Computed values

1. CCO(a) → CO(a) + C(a), RuAl(110), Al/Ru termination: rev-vdW-DF2 C–C separation in the transition state of the bond undergoing scission 1.78 Å, ν‡ (magnitude of the imaginary frequency, fixed slab) 396 1/cm, net charge on the adsorbate at the saddle point (Bader partitioning) -0.84 e, ZPVE correction to the forward barrier height -0.08 eV